Within PBEsol, HfRuGe<sub>2</sub> (Pbam) is found to have a modulus of rigidity (G) of 90 GPa and an elastic modulus of 232 GPa.
Within HSE06, GdScO3 (Pnma) is found to have a formation energy of -3.64 eV atom⁻¹.
Within r²SCAN+rVV10, Ta<sub>3</sub>W<sub>2</sub>Mo<sub>4</sub> (P-3m1) is found to have a modulus of rigidity (G) of 115 GPa and an elastic modulus of 302 GPa.
Within r²SCAN, Cu<sub>2</sub>ZrTe<sub>3</sub> (C2/m) is found to have a weighted surface energy of the Wulff shape of 0.27 J m-2, a fractional area of the dominant set of symmetry-equivalent faces on the Wulff polyhedron of 44 %, a flatness of the Wulff construction of 1.764, an elongation of the crystal's equilibrium form of 1.56, a degree of sphericity of the equilibrium crystal habit of 0.78 and an E<sub>form</sub> (5 nm NP) of -0.540 eV atom⁻¹.
Within r²SCAN+rVV10, Ta3Te4Se2 (C2/m) is found to have a formation energy of -0.59 eV atom⁻¹.
In the lab, Ga2O3 (C2/m) shows a band gap of 4.8 eV (approximate). Within GW (G₀W₀@r²SCAN), beta-gallium oxide (start: r²SCAN) is found to have a calculated bandgap energy of 4.78 eV.
Within r²SCAN, BaGeTeO<sub>6</sub> (P-6c2) is found to have a modulus of rigidity (G) of 48 GPa and an elastic modulus of 124 GPa.
Ti<sub>5</sub>Al<sub>2</sub>Sn (I4/mmm) was studied in PBEsol, where its mean atomic volume equals 16.6 A^3/atom.
Within r²SCAN+rVV10, orthorhombic praseodymium gallate (remark: 4f moments left out) is found to have a net magnetic moment μ of 0.00 μB per atom.
Zr<sub>4</sub>AlN<sub>2</sub> (Cmcm) was studied in r²SCAN+rVV10, where its modulus of rigidity (G) equals 102 GPa and its elastic modulus equals 255 GPa.
Within r²SCAN, Tl2Ca3Cl8 (C2/m) is found to have a mass density of 3.20 g/cc, a signed distance to the hull of all other phases (positive above) of 23 meV per atom and an E<sub>coh</sub> per atom of 3.84 eV atom⁻¹.
ScInSe<sub>2</sub> (R-3m) (start: HSE06) was studied in G₀W₀@HSE06, where its min. E<sub>g</sub>^dir (G0W0, HSE06 start) equals 1.95 eV and its E<sub>g</sub>^dir − E<sub>g</sub> (HSE06+G0W0) equals 1.05 eV.